Sc on Si's site at the stacking fault (4,1) on (0001) in SiC [P63mc] (4H polytype, Zhdanov numbers counted towards the Si face, charge -1, relative to its cubic site in the bulk on the polar fault's lower-energy side) was studied in PBEsol on rescaled r2SCAN geometries (VASP) (remark: not checked against measurements; uncertain by about 0.005 eV from the potential step across the fault), where its site energy at 0.3 Å from the fault center toward the cation face (cubic stacking) equals 0.184 eV, its relative defect energy ΔE at a cubic (k) site 2.2 Å from the fault mid-plane towards the anion-polar face equals 0.266 eV and its relative defect energy ΔE at a cubic (k) site 4.7 Å from the fault mid-plane towards the anion-polar face equals 0.090 eV.
SiI$_{3}$CH$_{2}$CHCH$_{2}$* on Si-terminated NiSi$_{2}$(111) was studied in detailed balance with unit sticking on r2SCAN+rVV10//rev-vdW-DF2 (remark: the same calculation in rev-vdW-DF2 missed its lab check on binding energies), where its common logarithm of the desorption rate coefficient k$_{des}$ in s⁻¹ at 200 °C equals 5.2, its common logarithm of the desorption rate coefficient k$_{des}$ in s⁻¹ at 300 °C equals 7.8 and its common logarithm of the desorption rate coefficient k$_{des}$ in s⁻¹ at 400 °C equals 9.5.